CsGeIO6 [P312, No. 149]
functional: r2SCAN meta-GGA
electron effective mass: 0.62 electron masses